{"formula": "clean molybdenum (110) versus OH-terminated amorphous SiO2 (4.1 OH/nm²)", "case": "initial uptake of tetrakis(dimethylamido)molybdenum after the inhibitor acetic acid (100 Pa; a layer with a one-molecule gap in each cell wherever it stays), partial pressure of the precursor: 10 Pa", "xc": "transition-state theory on rev-vdW-DF2//r2SCAN+rVV10 (no better than guessing on published processes)", "remark": "this method missed its lab check on sticking probabilities; first steps on ideal surfaces, not a film's selectivity; one patch of a glass that a learned potential made; the limits are for a further step that takes 1 s or no time; the slab has a lower form; this approach missed its lab check on selectivity; uptake on SiO2 is rough", "lower bound on the orders of magnitude by which uptake is faster on Mo(110) than on SiO2 at 150 °C": -1.8, "maximum log10 ratio of uptake rates, Mo(110) over SiO2, at 150 °C (upper bound)": 4.4}